Simulation summary

PBEsol ΔSCF on HSE06 geometries run on amorphous HfO₂ film on amorphous SiO₂, O atom (bonded to 1 Si at 1.59 Å and 1 Hf at 2.02 Å with an angle of 160°; 5.0 Å from the defect's centre; 0.2 Å into the amorphous SiO2 from the interface) at interstitial O (charge -2; 1.4 Å into the amorphous SiO2 from the interface) in a stack (remark: atoms' shifts narrowly missed their lab check; one small model of the interface; includes a wider rearrangement of the stack; a lower structure may be missing) finished: O 1s core-level shift relative to the same atom in the defect-free structure = -0.34 eV, O 1s initial-state shift referenced to the same atom without the defect = -0.38 eV, final-state (screening) contribution to the O 1s binding energy shift relative to the same atom in the defect-free structure = 0.04 eV
PBEsol ΔSCF on HSE06 geometries run on Al₂O₃ on the cation-terminated (001) face of In₀.₅Ga₀.₅As, O atom (bonded to 2 Al at 1.74 Å and 1 In at 2.17 Å; 3.9 Å from the defect's centre; 1.3 Å into the amorphous Al2O3 from the interface) at a Ga dangling bond (backed by two As and one O) with added Cl (charge 0; 0.1 Å into the In0.5Ga0.5As from the interface) in a stack (remark: atoms' shifts narrowly missed their lab check; one small model of the interface; the alloy is an ordered stand-in) finished: O 1s XPS peak shift toward higher binding energy from the average position inside the amorphous Al₂O₃ before the defect is introduced = -0.76 eV, ΔE_init(O 1s) relative to the mean binding energy inside defect-free a-Al₂O₃ = -0.11 eV, core-hole relaxation contribution to the O 1s chemical shift vs. the defect-free a-Al₂O₃ interior average = -0.65 eV
r2SCAN ΔSCF on HSE06 geometries run on SiO₂ on the (0001) and (000-1) surfaces of 4H-SiC, O atom (bonded to 1 Si at 1.59 Å and 1 Sb at 1.94 Å with an angle of 142°; bonded to the added Sb; 4.8 Å into the amorphous SiO2 from the interface at the Si face (0001) of 4H-SiC) at a Si dangling bond (backed by three O) with Sb in place of the Si (charge 0; 4.8 Å into the amorphous SiO2 from the interface at the Si face (0001) of 4H-SiC) in a stack (remark: atoms' shifts narrowly missed their lab check; one small model of the interface) finished: O 1s XPS peak shift toward higher binding energy from the average position inside the amorphous SiO₂ before the defect is introduced = -1.20 eV
HSE06 ΔSCF on r2SCAN geometries run on HfZrO₄ [#7], La at the Zr position adjacent to Ta at the Hf position, polar orthorhombic phase, Hf and Zr in alternate (001) planes, charge 0, atom: O with 1 Ta at 1.93 Å, 1 Hf at 2.24 Å and 1 Zr at 2.28 Å, 1.9 Å from the defect (remark: such values missed their lab check) finished: oxygen 1s core-electron binding energy minus its value at the same site in the defect-free lattice = 0.43 eV, O 1s core-level binding energy shift relative to the average over O sites in the perfect crystal = 0.19 eV
r2SCAN ΔSCF run on orthorhombic Hf₀.₅Zr₀.₅O₂ sandwiched between W(001) electrodes with 6.0 additional O atoms/nm², O atom (bonded to 2 W at 2.02 to 2.12 Å, 1 Zr at 2.17 Å and 1 La at 2.49 Å; bonded to the added La; 1.4 Å outside the electrode's outer plane that the polarization points towards) at La on Zr's site (2.7 Å into the orthorhombic Hf0.5Zr0.5O2 from the electrode's outer plane that the polarization points towards) in a stack (remark: atoms' shifts narrowly missed their lab check; one small model of the interface; the stack has a lower, rebuilt form; includes a wider rearrangement of the stack; the shift's zero is unsure by a few tenths of an eV) finished: O 1s core-level binding-energy shift relative to the mean line 3 to 5.5 Å from the metal in the defect-free orthorhombic Hf₀.₅Zr₀.₅O₂ = -0.17 eV
PBEsol ΔSCF on r2SCAN geometries run on antiferrodistortive SrTiO₃, Cd at the Ti position, charge -2, atom: O with 1 Ti at 1.81 Å, 1 Cd at 2.16 Å and 4 Sr at 2.51 to 3.11 Å, 2.2 Å from the defect (remark: such values missed their lab check) finished: oxygen 1s core-electron binding energy minus its value at the same site in the defect-free lattice = -0.11 eV, O 1s core-level binding energy shift relative to the average over O sites in the perfect crystal = -0.11 eV
r2SCAN ΔSCF on HSE06 geometries run on amorphous HfO₂ film on amorphous InGa₃Zn₂O₈, O atom (bonded to 1 H at 1.00 Å and 3 Ga at 1.97 to 2.20 Å; bonded to the added H; 3.2 Å into the amorphous InGa3Zn2O8 from the interface) at Ti on Ga's site with added H (charge +2; 2.7 Å into the amorphous InGa3Zn2O8 from the interface) in a stack (remark: atoms' shifts narrowly missed their lab check; one small model of the interface; includes a wider rearrangement of the stack) finished: O 1s core-level shift relative to the same atom in the defect-free structure = 1.18 eV
HSE06 ΔSCF on r2SCAN+rVV10 geometries run on amorphous Al₂O₃ surface with OH at an areal density of 7.2 nm⁻², O atom (bonded to C and Hf; one of 3 alike) of intact adsorbed Hf(OEt)4, at a coverage of 0.45/nm² (remark: not checked against measurements; one small patch, and a learned potential made the glass; the surface is metastable, as it has a lower form; a bond of the surface opens) finished: core-level O 1s binding-energy shift (relative to O bonded to C and Hf in gaseous Hf(OEt)4, a mean over 4 such atoms) = -1.26 eV
r2SCAN ΔSCF on HSE06 geometries run on SiO2 on Si(001) (model 2), O atom (bonded to 2 Si at 1.62 Å with an angle of 132°; 3.2 Å from the defect's centre; 4.8 Å into the amorphous SiO2 from the other interface) at interstitial H (charge -1; 3.8 Å into the amorphous SiO2 from the interface) in a stack (remark: atoms' shifts narrowly missed their lab check; one small model of the interface) finished: O 1s XPS peak shift toward higher binding energy from the average position inside the amorphous SiO₂ before the defect is introduced = -0.56 eV
HSE06 ΔSCF on r2SCAN geometries run on amorphous InGaZnO₄ cooled from the melt at 3 K/ps, random atom, no defects (remark: not checked against measurements; a learned potential made the glass) finished: mean O 1s core-level binding-energy shift over the 5 sites bonded to 2 In, 1 Ga and 1 Zn (relative to the O mean in the defect-free film) = -0.12 eV, O 1s core-level binding energy shift relative to the O average in the defect-free film, averaged over the 3 sites bonded to 2 In and 2 Zn = -0.42 eV, O 1s core-level binding energy shift relative to the O average in the defect-free film, averaged over the 3 sites bonded to 3 In and 1 Zn = -0.19 eV
LAK ΔSCF on r2SCAN geometries run on amorphous In-Zn mixed oxide with a molar In-to-Zn ratio of 1:2, O atom (of a hydroxyl; neighbours Zn at 1.99 Å (which has 4 O), Zn at 2.14 Å (5 O), In at 2.39 Å (6 O); H at 0.975 Å; 0.97 Å from the defect) at interstitial H (charge -1; as a hydroxyl; nearest metals Zn at 2.4 Å, In at 2.5 Å, Zn at 2.6 Å, In at 2.7 Å and Zn at 2.7 Å) (remark: a learned potential made the glass; it may ionize in a larger cell; metals trap two of the electrons, and in HSE06 such forms are almost never as stable as charge +1; without the cell's charged background, about 0.2 eV higher per unit of positive charge) finished: O 1s chemical shift in binding energy, referenced to the average of all O sites in the defect-free film = 1.55 eV
r2SCAN ΔSCF run on amorphous In-Ga oxide (In:Ga = 2:1), O atom (of those within 4 Å) whose 1s level changes most at an O vacancy holding one H (charge -1; with two electrons trapped on metals) (remark: not checked against measurements; a learned potential made the glass; without the cell's charged background, about 0.2 eV higher per unit of positive charge; most sites may ionize in a larger cell; some sites aren't minima in HSE06; some sites include a lasting rearrangement of the glass; most sites are probably less stable than at charge +1) finished: O 1s core-level binding energy shift relative to the O average in the defect-free film, averaged over the 5 sites bonded to 1 In and 2 Ga = 0.03 eV